r2SCAN+rVV10 run on bare GaP(110), etch step (*P)2(*PF)GaF → the surface without it + GaF(g) (GaF leaving; once the site has reacted with 1 F2), 1.25 nm² cell finished: zero-point correction to the reaction energy (to the separated products) = -0.08 eV
HSE06 run on HfO2 in P42/nmc, Sn on Hf's site (remark: a further charge may be stable) finished: highest stable charge = 0.00 e, lowest stable charge = -2 e
TASK on r2SCAN geometries run on rutile GeO2 (P42/mnm) with Cl on 3.12% of the O sites (2.2×10²¹ cm⁻³), periodic array of neutral dopants, at the undoped r2SCAN lattice, no spin-orbit coupling (remark: not checked against measurements) finished: Fermi level above the conduction band edge = 1.395 eV
RPBE on rescaled r2SCAN geometries run on Ru in P63/mmc, cleavage through a sheet of Mn on Ru sites in the (0001) plane, 3.95 Mn per nm² or 1 per 4 primitive cells of the plane, neutral cell, cut between atomic planes 2.13 Å apart (remark: not checked against measurements) finished: relaxed work of separation (both faces together) = 4.70 J/m²